V2Pt3Ir3 in P-6m2 | PBEsol (remark: without LO-TO splitting) | ω_max(Γ): 251 1/cm